DFT results

Q: What does r2SCAN give for Al2B4SbPAs4 in Cm?
A: The direction-averaged hole mass m<sub>h</sub> (harmonic mean) is 0.244 mₑ.